Simulation summary

Formula  Symmetry  System  Theory  ¹³C Fermi contact term a [MHz]  Axial component b of the carbon-13 hyperfine tensor (A∥ = a + 2b) [MHz]  Local spin population from Voronoi analysis [electrons]  Local s-channel spin population (PAW-sphere projection) [electrons]  p-projected spin magnetization within the atom's PAW sphere [electrons]
4H-SiC  P63mc  Be on Si's site next to P on Si's site, 4H polytype, charge 0, spin 1/2, on the hexagonal site of Si and the quasi-cubic site of Si, about C1 symmetry, nucleus: C with 1 Be at 1.81 Å and 3 Si at 1.84 to 1.86 Å, 3.2 Å from the atom with the most spin  HSE  11.0  6.06  0.053  0.003  0.032